First-principles data

r2SCAN+rVV10 gives Ca3LaAs3 (P2_13) a mean net atomic charge of Ca from Bader analysis of 1.40 e, a mean net atomic charge of La from Bader analysis of 1.57 e and a mean net atomic charge of As from Bader analysis of -1.92 e.